Computed values

1. amorphous Ga-Zn oxide (Ga:Zn = 5:1), Ga atom (bonded to 4 O; to 5 O without the defect; 3.84 Å from the defect) at an O vacancy (charge +2; the missing O was bonded to 3 Ga; nearest metals Ga at 2.0 Å, Ga at 2.2 Å, Ga at 2.2 Å, Ga at 3.1 Å and Ga at 3.6 Å): HSE06 on r2SCAN geometries (remark: such values missed their lab check; a learned potential made the glass) ⁷¹Ga quadrupole coupling constant (C_Q) 34.4 MHz
2. amorphous Ga2O3, Ga atom (bonded to 5 O; to 4 O without the defect; 2.56 Å from the defect) at interstitial H (charge -1; as a hydroxyl; nearest metals Ga at 2.5 Å, Ga at 2.6 Å, Ga at 3.1 Å, Ga at 3.1 Å and Ga at 3.2 Å): HSE06 on r2SCAN geometries (remark: such values missed their lab check; a learned potential made the glass; metals trap two of the electrons; includes a lasting rearrangement of the glass) ⁷¹Ga quadrupole coupling constant (C_Q) -17.1 MHz
3. amorphous In-Ga oxide (In:Ga = 1:5), Ga atom (bonded to 4 O at 1.86 to 1.88 Å), defect-free, quenched sample 8: DFT-r2SCAN (remark: such values missed their lab check; a learned potential made the glass) ⁷¹Ga quadrupole coupling constant (C_Q) 17.1 MHz, EFG asymmetry parameter η 0.86
4. amorphous Ga-Zn oxide (Ga:Zn = 2:1), Ga atom (bonded to 5 O; to 4 O without the defect; 3.92 Å from the defect) at an O vacancy with one H 2.5 Å away (charge -1; as H on metal; the missing O was bonded to 2 Ga and 2 Zn; the metals nearest to the vacant site are Zn at 1.6 Å, Ga at 2.1 Å, Ga at 2.2 Å, Zn at 2.4 Å and Ga at 3.6 Å): HSE06 on r2SCAN geometries (remark: such values missed their lab check; a learned potential made the glass; metals trap two of the electrons) ⁷¹Ga quadrupole coupling constant (C_Q) 13.2 MHz